First-principles data

## BaCuZnIn (#160)
LDA results
remark: doubtful: it includes the strain energy of another functional's geometry
formation energy: -0.17 eV atom⁻¹

## VMnZn (I4mm)
MACE-MPA-0 (machine-learned potential) results
formation energy: -0.07 eV atom⁻¹

## BaMg3La2 (#123)
MACE-MPA-0 (machine-learned potential) results
formation energy: -0.08 eV atom⁻¹

## AuIn5S4Se4 (#111)
PET-OMat-S (machine-learned potential) results
formation energy: -0.48 eV atom⁻¹

## SrGa2S2Se2 (#66)
r2SCAN results
formation energy: -1.31 eV atom⁻¹

## Ba2OS (#166)
r2SCAN+D3(BJ) results
remark: doubtful: it includes the strain energy of another functional's geometry
formation energy: -2.55 eV atom⁻¹

## Ba2CoSi (R3m)
HSE06 results
formation energy: 0.05 eV atom⁻¹

## Os2S5 (#12)
MACE-MPA-0 (machine-learned potential) results
formation energy: 0.05 eV atom⁻¹